DFT results

| Compound | Symmetry | Theory | Remark | Result |
|---|---|---|---|---|
| monoclinic erbium pyrosilicate (Er2Si2O7) | C2/m | HSE | 4f levels left out | calculated electronic band gap 6.59 eV |
| rhombohedral ScHf2Ni9 | R-3m | r²SCAN | - | average volume per atom 12.9 Å³/atom |
| Ti4ZnAl5 | P4/m | r²SCAN | - | unscreened Drude ħω_p 2.93 eV; energy of the lowest plasmon mode 16.41 eV; localised surface plasmon Q factor (−ε1/ε2) for 633 nm light 0.03; fraction of incident sunlight absorbed by an opaque specimen 43 %; luminous transmittance of a 10 nm thick film 25 %; width of the photon-energy range with hyperbolic dispersion 0.00 eV |
| rhombohedral CsRbHCl | R3m | r2SCAN+rVV10 | - | E_hull 35 meV per atom; cohesive energy per atom 2.59 eV atom⁻¹; D_calc 3.15 g cm⁻³ |
| cubic Sc4NiAl12 | Im-3m | r²SCAN | - | interband contribution to ε2 at 0.5 eV 75; interband contribution to ε2 at 0.75 eV 64; interband contribution to ε2 at 1 eV 37; interband contribution to ε2 at 1.25 eV 28; interband contribution to ε2 at 1.5 eV 31; interband contribution to ε2 at 2 eV 28 |
| orthorhombic lithium metathiogermanate (Li2GeS3) | Cmc2_1 | r2SCAN shifted to the HSE06 gap | - | refractive index in the long-wavelength limit 2.12; electronic dielectric constant 4.50; n(589 nm) 2.21; long-wavelength refractive-index anisotropy 0.052; refractive-index anisotropy at 589 nm 0.071; Abbe coefficient 18 |
| orthorhombic Sr2Mg5In3 | Ibam | r²SCAN | - | Sr 4d contribution to N(EF) in states per eV per Sr atom 0.64; In 5s contribution to N(EF) in states per eV per In atom 0.033; In 5p contribution to N(EF) in states per eV per In atom 0.96 |
| triclinic CsMgFe2Cl8 | P-1 | HSE | - | calculated minimum direct band gap 1.47 eV |